Computed values

Cs4Ca4SbPAs2 in I4mm
functional: rSCAN
remark: doubtful: it includes the strain energy of another functional's geometry
mixing enthalpy with respect to P4mm Cs₂Ca₂PAs and P4mm Cs₂Ca₂SbAs: 1.544 meV atom⁻¹